Calculated properties

crystal & system & functional & remark & log10 of the net rate per site in s⁻¹, ignoring competing reactions (150 °C) & log10 of the net rate per site in s⁻¹, ignoring competing reactions (250 °C) & log10 of the net rate per site in s⁻¹, ignoring competing reactions (350 °C) & log10 of the net rate per site in s⁻¹, ignoring competing reactions (450 °C) \\
\hline
a-SiO$_{2}$ (4.1 OH/nm²) & reaction O-H* + Ru(EtCp)(dmpd) → O-Ru(EtCp)* + Hdmpd (Ru(EtCp)(dmpd) = (2,4-dimethylpentadienyl)(ethylcyclopentadienyl)ruthenium), supercell area 1.45 nm², p$_{gas}$ = 10 Pa & transition-state theory on HSE06-D3(BJ)//r2SCAN+rVV10 & r2SCAN+rVV10 missed its lab check on sticking probabilities; an approximate top, which may be no true saddle; one patch of a glass that a learned potential made; the product can fall back, so it assumes a further step that takes 1 s; the slab has a lower form & -4.4 & -2.2 & -1.0 & -0.2 \\